{"formula": "CsRbCd8P4Bi2", "sg": "C2/m", "xc": "optPBE-vdW", "electronic density of states near the Fermi level (within about 0.4 eV) [states/eV per atom]": 0.133}
{"formula": "hexagonal As2Hf4PSb", "sg": "P-6m2", "xc": "PBEsol", "bulk modulus B [GPa]": 133}
{"formula": "(100) orthorhombic GaMgPd surface", "sg": "Pnma", "case": "8.7 Å film", "xc": "HSEsol", "electronic density of states near the Fermi level (within about 0.2 eV) [states/eV per atom]": 0.382}
{"formula": "monoclinic HfS2Se2Ti", "sg": "P2/m", "case": "In replacing Ti (InTi), 1 in 4", "xc": "rev-vdW-DF2", "ΔE_sub [eV]": 3.18}
{"formula": "orthorhombic BaGePd3", "sg": "Imma", "case": "Au replacing Pd (AuPd) (site 2 of 2), 1 in 18", "xc": "r2SCAN", "ΔE_sub [eV]": 0.21}
{"formula": "monoclinic O16Sn5Ti3", "sg": "C2", "xc": "r2SCAN", "remark": "doubtful", "electron band mass [m0]": 0.87}
{"formula": "tetragonal N4TaTi4", "sg": "I4/m", "case": "neutral missing Ta atom (VTa), 36-atom cell", "xc": "r2SCAN", "electronic density of states near the Fermi level (within about 0.4 eV) [states/eV per atom]": 0.381}
{"formula": "orthorhombic CaCl3K", "sg": "Cmcm", "case": "Bi replacing Ca (BiCa), 1 in 6", "xc": "MACE-MPA-0 (machine-learned potential)", "remark": "doubtful", "ΔE_sub [eV]": 5.37}
{"formula": "orthorhombic IrPb2Sn2", "sg": "Pnc2", "xc": "LDA", "electronic density of states near the Fermi level (within about 0.4 eV) [states/eV per atom]": 0.447}
{"formula": "(100) tetragonal Br2CsF2Rb surface", "sg": "I4mm", "case": "8.3 Å film", "xc": "r2SCAN+SOC", "remark": "doubtful: it includes the strain energy of another functional's geometry", "surface formation energy [J/m^2]": 0.25}
{"formula": "trigonal CdI2", "sg": "P-3m1", "case": "2D sheet, 2 layers", "xc": "rVV10", "electron band mass [m0]": 0.46}
{"formula": "orthorhombic MgO2Sn", "sg": "Fmm2", "case": "neutral missing O atom (VO) (site 2 of 2), 36-atom cell", "xc": "LDA", "calculated largest spacing between adjacent energy levels near the Fermi level [eV]": 1.270, "calculated E_gap (HOMO-LUMO) [eV]": 1.270}
{"formula": "(11-20) trigonal Cr2O6Y surface", "sg": "P-31m", "case": "9.8 Å film", "xc": "HSE06", "IP [eV]": 7.08}
{"formula": "hexagonal Al3IrTi2", "sg": "P6_3/mmc", "case": "neutral missing Ti atom (VTi), 36-atom cell, from the pure elements", "xc": "r2SCAN+D3(BJ)-ATM", "formation energy [eV]": 3.22}
{"formula": "(010) monoclinic O4TaV surface", "sg": "P2_1/c", "case": "9.4 Å film", "xc": "r2SCAN", "maximum site-projected spin moment [μ_B]": 1.667}
{"formula": "FeIr2Rh", "sg": "Pmm2", "xc": "LDA+SOC", "remark": "not the ground state", "calculated VBM–CBM gap [eV]": 0.00}
{"formula": "orthorhombic Br3InMg", "sg": "Pnma", "xc": "LDA", "calculated VBM–CBM gap [eV]": 1.96}
{"formula": "ReS2Se2W", "case": "2D sheet", "xc": "PBEsol", "remark": "doubtful", "electron work function [eV]": 4.22}
{"formula": "monoclinic Cu2Sc2Si3", "sg": "P2_1/m", "case": "neutral Cu antisite on the Sc site (CuSc) (12-fold site), 28-atom cell", "xc": "HSE12s", "electronic density of states near the Fermi level (within about 0.4 eV) [states/eV per atom]": 0.180}
{"formula": "tetragonal Ga2Se2Te", "sg": "I4_1md", "xc": "DD-RSH-CAM", "calculated largest spacing between adjacent energy levels near the Fermi level [eV]": 3.056, "calculated E_gap (HOMO-LUMO) [eV]": 3.056}
{"formula": "(100) tetragonal Al2TiV surface", "sg": "I4/mmm", "case": "5.8 Å film", "xc": "r2SCAN+SOC", "remark": "doubtful", "magnetic moment [μB/atom]": 0.10}
{"formula": "GaVO4", "sg": "Pnc2", "case": "Si substituting for Ga, 12.5% Si", "xc": "vdW-DF2", "total magnetization of the cell [μ_B]": 1, "maximum site-projected spin moment [μ_B]": 0.302}
{"formula": "(110) tetragonal ClCsF surface", "sg": "I4/mmm", "case": "6.0 Å film", "xc": "r2SCAN+SOC", "remark": "doubtful: it includes the strain energy of another functional's geometry", "surface formation energy [J/m^2]": 0.12}
{"formula": "(010) monoclinic CoO5SrTe surface", "sg": "C2/c", "case": "9.4 Å film", "xc": "PBEsol", "electronic density of states near the Fermi level (within about 0.2 eV) [states/eV per atom]": 0.363, "spin polarization near the Fermi level [%]": -100, "maximum site-projected spin moment [μ_B]": 2.509}
{"formula": "Cs2InF5", "sg": "P4/mmm", "case": "Rb substituting for Cs, 1 in 8", "xc": "HSE06", "ΔE_sub [eV]": 0.14}
{"formula": "(100) tetragonal BrCl5Rb2Ru surface", "sg": "I4mm", "case": "3.5 Å film", "xc": "HSE06", "maximum site-projected spin moment [μ_B]": 1.565}
{"formula": "Ca2LaTaO6", "sg": "R-3", "case": "Mo substituting for Ta, 1 in 7", "xc": "CAM-B3LYP", "remark": "doubtful", "calculated largest spacing between adjacent energy levels near the Fermi level [eV]": 5.266}
{"formula": "orthorhombic GeMn4Si3Sr2", "sg": "Amm2", "xc": "r2SCAN", "avg. distance from Si to its 4 NNs [Å]": 2.546}
{"formula": "AlGa2Pd2", "case": "film, in (10-10) orientation,, about 11 Å thick (on the ordered crystal's own axes), with Sn for the outermost Ga", "xc": "PBEsol", "mean nearest-neighbor separation [Å]": 2.514, "thickness between the outermost atoms [Å]": 10.19, "distance from a substituted site to the nearest host atom in the film [Å]": 2.561}
{"formula": "(10-11) rhombohedral NiPd2Sn4 surface", "sg": "R-3m", "case": "14.4 Å film", "xc": "LDA", "calculated VBM–CBM gap [eV]": 0.00}
{"formula": "tetragonal PdPt4RhTa6", "sg": "I4/mmm", "xc": "HSE06", "E_form [eV atom⁻¹]": -0.68}
{"formula": "YScGa", "sg": "P4/nmm", "case": "(100) surface, 6.4 Å film", "xc": "PBEsol", "surface formation energy [J/m^2]": 1.29}